First-principles data

compound; space group; method; result
Co2CrAsO6; R3; r2SCAN+U; density ρ 5.83 g/cm3
AgCd2InSe4; I-42m; r2SCAN+rVV10; formation energy per atom -0.61 eV per atom